Within DFT (PBEsol), substitutional Ar on the Au site at the 1/2⟨110⟩ 60° dislocation in Au (Fm-3m) (slip vector 1/2⟨110⟩ on (111), line sense along ⟨110⟩, one defect per 8.7 Å of dislocation length) is found to have a distance from Ar to its nearest atom (in the bulk) of 2.91 Å and a Löwdin charge of Ar (in the bulk) of 0.12 e. Os_Si in α-quartz SiO2 (spin-3/2 center with charge -1 and roughly C2 symmetry) was studied in DD-PBE0 on HSE06 geometries, where its net spin on all the O atoms equals 0.65 electrons, its net spin on all the Os atoms equals 2.34 electrons and its net spin on all the Si atoms equals 0.01 electrons.